Calculated properties

At the HSE06 level, CuZn2AlSe4 (No. 82) shows a calculated minimum direct band gap of 2.25 eV.
According to HSE06, Lu5C2Cl9 (No. 2) has a calculated minimum direct band gap of 2.91 eV.
According to HSE06, TaNbO5 (No. 62) has a calculated minimum direct band gap of 3.95 eV and a calculated band-gap energy (incl. SOC) of 3.93 eV.
At the HSE06 level, K2ThO3 (No. 15) shows a calculated minimum direct band gap of 5.26 eV.